Q: What does PBEsol give for the (310) face of Ti₂Ir₃Zn [No. 12]?
A: The surface energy is 2.23 J m-2.